Task: estimate the HSE result for AuNa4IBrCl (P2/m, monoclinic) (-0.8% [001] uniaxial strain).
Answer: calculated band gap 2.88 eV

Q: What does LDA (VWN) give for ordered W1.5Mo1.5Rh (P-4m2, tetragonal) (remark: doubtful)?
A: The density of states within about 0.2 eV of the Fermi level is 1.085 states/eV per atom.